DFT results

DFT-PBEsol predicts that tetragonal BaMg₃La₂ (space group P4/mmm) (-3% [110] uniaxial strain) has a lowest optical phonon frequency at Γ (imaginary shown as negative) of 58.94 1/cm.
rVV10 predicts that rhombohedral YCdNS (space group R-3m) (remark: without LO-TO splitting) has a highest Γ-point phonon frequency of 319 1/cm.
SevenNet-0+D3(BJ) (machine-learned potential) gives LaNbSe4 (space group P2/c) a ΔEf of -1.19 eV atom⁻¹.
DD-r2SCANH gives cubic calcium peroxide (space group Pa-3) a calculated electronic band gap of 7.35 eV.
DFT-r2SCAN predicts that hexagonal aluminum diboride (space group P6/mmm) (-1% [0001] uniaxial strain) has a N(E) within ~0.2 eV of EF of 0.113 states/eV per atom, an E_strain of 1.307 meV per atom and a uniaxial stress (+ tensile, − compressive) of -5.127 GPa.
r2SCAN0 predicts that CsAgSnCl6 (space group P312) (+2.25% shear strain between [11-20] and [1-100]) has a calculated minimum direct band gap of 4.358 eV.
MACE-MPA-0 (machine-learned potential) gives orthorhombic TaNi₅ (space group Cmmm) (remark: without LO-TO splitting) a highest Γ-point phonon frequency of 248 1/cm.
PET-OMat-S (machine-learned potential) gives hexagonal ZrNiAl (space group P6₃/mmc) an isotropic shear modulus μ (Hill approximation) of 46.51 GPa, a VRH-averaged elastic modulus E of 124.9 GPa, a stiffness matrix element C11 of 191.7 GPa, a stiffness matrix element C12 of 138.9 GPa, a stiffness matrix element C13 of 72.59 GPa and a stiffness matrix element C33 of 239.0 GPa.